With r²SCAN+rVV10, we obtain for a free-standing (001) film of 6 cation layers cut from polar orthorhombic (Pca21) Hf0.5Zr0.5O2 (polar axis c, Hf and Zr in alternate planes, with 2 HCl taken up on each face per 26 Å² cell, faces named by its polarization as cut) (remark: not checked against measurements; the film left that phase as it relaxed, and what it became depends on the search) a mean bond length of Cl bound to 1 cation (at the polarization's negative face) of 2.40 Å, a mean Bader charge of Cl bound to 1 cation (at the polarization's negative face) of -0.63 e, a mean bond distance from O to its 4 nearest-neighbor cations at the surface the polarization points away from of 2.17 Å, an average Bader charge of 4-fold cation-coordinated oxygen at the negatively polarized surface of -1.34 e, an average bond length of OH coordinated to 2 cations on the negatively polarized surface of 2.17 Å and a ⟨q_Bader⟩ for OH coordinated by 2 cations on the negative polar face of -0.67 e. Calculations on an unsupported (111) nanosheet comprising 5 cationic layers of m-ZrO2 (P21/c) (with 1 × (O replaced by 2 Cl) on each face per 49 Å² cell) with r²SCAN+rVV10 (remark: not checked against measurements) yield a mean bond length of Cl bound to 1 cation (at the face with the higher vacuum level) of 2.41 Å, a mean Bader charge of Cl bound to 1 cation (at the face with the higher vacuum level) of -0.64 e, an average metal–chlorine bond distance for Cl bonded to 2 cations on the side with the higher vacuum level of 2.63 Å, an average net Bader charge of Cl with 2 cation neighbors at the face with the higher E_vac of -0.71 e, an average metal–oxygen bond distance for O bonded to 2 cations on the side with the higher vacuum level of 1.97 Å and an average net Bader charge of O with 2 cation neighbors at the face with the higher E_vac of -1.20 e. With r²SCAN+rVV10, we obtain for a free-standing HfO2 slab (parent phase: tetragonal P42/nmc, orientation: (110), cation layers: 6) (indexed on a 3.6 × 3.6 × 5.2 Å cell, with 1 × (O replaced by 2 Cl) on each face per 26 Å² cell) (remark: not checked against measurements; the film left that phase as it relaxed, and what it became depends on the search) a bond length averaged over surface chlorine atoms attached to 1 cation of 2.38 Å, a mean q_Bader of surface Cl bound to 1 cation of -0.59 e, a mean bond distance from surface Cl to its 2 nearest-neighbor cations of 2.54 Å, an average Bader charge of 2-fold coordinated surface Cl of -0.67 e, a mean bond distance from surface O to its 2 nearest-neighbor cations of 1.92 Å and an average Bader charge of 2-fold coordinated surface O of -1.16 e.